Q: What does optB88-vdW give for fluorite-type SrF$_2$ (Pnma symmetry before optimization) (remark: doubtful: it includes the strain energy of another functional's geometry)?
A: The energy relative to the fluorite structure is -0.05 meV/atom.